Calculated properties

Crystal  Space group  Case  Theory  Remark  Result
Ti2NbAl3 intermetallic  P-3m1, no. 164  -  LDA  -  density of states within about 0.4 eV of the Fermi level 0.706 states/eV per atom
SnCSi8  Cm  -  PET-MAD-S 1.6 (machine-learned potential)  -  transverse speed of sound in a polycrystal 4.292 km/s; elastic Debye temperature 531.9 K
Mg4IrPtAl2 intermetallic  P-6m2, no. 187  substitutional Zn impurity at the Pt site (Zn_Pt), sublattice concentration 1/4  HSE  -  substitution energy 2.43 eV
copper molybdate-III  -  substitutional Mg impurity at the Cu site (Mg_Cu), sublattice concentration 1/4  HSE  not the ground state; doubtful: it includes the strain energy of another functional's geometry  substitution energy -4.50 eV